{"compound": "S at the Σ5 (310)[001] symmetric tilt grain boundary in bcc W", "system": "interstitial, 3.15 solute atoms per nm²", "method": "PBEsol + Landauer transport", "remark": "the same calculation in r2SCAN missed its lab check on pure metals' clean boundaries; the solute changed the boundary's structure; the functionals differ widely on the added resistance; may not be converged", "solute-induced increase in specific grain boundary resistance [fΩ m²]": 0.18, "RA product [fΩ m²]": 1.21, "electron reflection coefficient R (mean) [%]": 53.5, "Landauer–Büttiker conductance per unit area [×10¹⁵ S/m²]": 0.4425}